{"formula": "EuCo2P2 (europium cobalt phosphide)", "sg": "I4/mmm, No. 139", "xc": "r2SCAN", "Eu-site Vzz [×10²¹ V/m²]": -3.59, "ηQ(Eu)": 0.00, "Eu quadrupolar coupling constant CQ (absolute value) [MHz]": 78.5, "frequency of the uppermost Eu NQR line [MHz]": 23.5, "Co-site Vzz [×10²¹ V/m²]": -1.32, "ηQ(Co)": 0.00}
{"formula": "La2Cu3AuGa4", "sg": "P-4m2", "xc": "r2SCAN", "La-site Vzz [×10²¹ V/m²]": 4.45, "ηQ(La)": 0.08, "La quadrupolar coupling constant CQ (absolute value) [MHz]": 22.2, "frequency of the uppermost La NQR line [MHz]": 4.75}
{"formula": "Tl2Ca2USe6 (thallium calcium uranium selenide)", "sg": "C2/m, No. 12", "xc": "r2SCAN+rVV10", "U-site Vzz [×10²¹ V/m²]": 2.93, "ηQ(U)": 0.48}
{"formula": "Y2InN (yttrium indium nitride)", "sg": "Cmcm, No. 63", "xc": "r2SCAN", "In-site Vzz [×10²¹ V/m²]": 9.87, "ηQ(In)": 0.37, "In quadrupolar coupling constant CQ (absolute value) [MHz]": 184, "frequency of the uppermost In NQR line [MHz]": 30.4, "N-site Vzz [×10²¹ V/m²]": -0.97, "ηQ(N)": 0.12}